Computed values

## Pt2InGa (P21/m)
r²SCAN results
shear modulus G: 40 GPa
modulus of elasticity: 110 GPa

## Ge$_2$Te$_3$ (P$\bar{3}$1m)
r2SCAN+D4 results
shear modulus G: 13 GPa
modulus of elasticity: 33 GPa

## Bi$_4$Ta$_2$O$_{11}$ (P$\bar{1}$)
r2SCAN+rVV10 results
shear modulus G: 50 GPa
modulus of elasticity: 128 GPa

## Sc3TaN4 (Cmmm)
r²SCAN results
shear modulus G: 187 GPa
modulus of elasticity: 449 GPa